Crystal & Case & Functional & Remark & Surface segregation energy from a substitutional site in bulk Mo, solute left at its as-cleaved site (negative if bound) [eV] \\
\hline
F at the Σ5 (310)[001] symmetric tilt grain boundary in bcc Mo & one solute atom per 0.78 nm² & r²SCAN & not checked against measurements & -5.71 \\